Calculated properties

With r²SCAN+rVV10, we obtain for spinel-structured MgAl2O4(001) covered by Mo(110) (remark: this method failed a lab check: a work of adhesion's change between two substrates) a work of separation (WoS) of 1.03 J/m2, a work of adhesion Wad (at most 2γ_metal) of 1.03 J/m2 and an angle of contact of 134 degrees. Calculations on SnSb2Te4(0001) on a TeO2(110) substrate with r²SCAN+rVV10 yield a work of interfacial separation of 0.18 J/m2, a minimum interfacial distance of 3.47 Å and an interface dipole potential step ΔV of -0.08 eV. With r²SCAN, we obtain for NbSn2 on CdSe(0001) an interfacial energy σ of 0.36 J/m2. With r²SCAN, we obtain for the PdGe/4H-SiC(0001) interface an interfacial energy σ of 1.60 J/m2. With r²SCAN+rVV10, we obtain for Na(110) on a Ta3Al2C(110) substrate a work of interfacial separation of 1.29 J/m2, a minimum interfacial distance of 2.76 Å and a ΔΦ (film relative to the substrate) of -1.33 eV. Calculations on the Nb3Ga/α-Ga2O3(11-20) interface with r²SCAN with HSE06 band edges (remark: this method failed its lab check) yield a barrier height ΦBn of 0.29 eV and a barrier height ΦBp of 4.34 eV. Calculations on NiSb2 on SiGe(110) with r²SCAN with HSE06 band edges (remark: this method failed its lab check) yield a barrier height ΦBn of 1.00 eV and a barrier height ΦBp of 0.03 eV. With r²SCAN+rVV10 with HSE06 band edges, we obtain for a Bi(0001) contact on WS2(0001) (remark: this method failed a lab check: a barrier's change between two metals on one substrate) a barrier height ΦBn of 0.24 eV and a barrier height ΦBp of 1.27 eV. With r²SCAN with HSE06 band edges, we obtain for ZrRu2 on Si(001) (remark: this method failed its lab check) a barrier height ΦBn of 0.44 eV and a barrier height ΦBp of 0.68 eV. With r²SCAN with HSE06 band edges, we obtain for the V3Si/Si(100) interface, with segregated In (remark: this method failed its lab check) a barrier height ΦBn of 0.54 eV and a barrier height ΦBp of 0.58 eV. Calculations on the ScZn/6H-SiC(0001) interface with r²SCAN with HSE06 band edges (remark: this method failed its lab check) yield a barrier height ΦBn of 1.16 eV and a barrier height ΦBp of 1.75 eV. With r²SCAN, we obtain for the InSi–a-HfO2 interface (remark: a learned potential made the glass) a vacuum work function of the separated metal slab of 4.115 eV and an unrelaxed work of separation of 0.873 J/m2.